Computed values

Q: What does transition-state theory on optB88-vdW//r²SCAN+rVV10 (no better than guessing on published processes) give for the initial uptake of tetrakis(ethylmethylamido)hafnium with no inhibitor on bare Cu(111) versus amorphous SiO2 with 4.1 Si-CH3 per nm² (precursor supplied at 10 Pa) (remark: r2SCAN+rVV10 missed its lab check on sticking probabilities; first steps on ideal surfaces, not a film's selectivity; one patch of a glass that a learned potential made; the slab may have a lower form; this approach missed its lab check on selectivity; uptake on Cu(111) may be too high; uptake on methylated SiO2 is rough)?
A: The log10 of the uptake rate on Cu(111) over that on methylated SiO2 (150 °C) is 20.1, the log10 of the uptake rate on Cu(111) over that on methylated SiO2 (250 °C) is 18.5 and the log10 of the uptake rate on Cu(111) over that on methylated SiO2 (350 °C) is 17.2.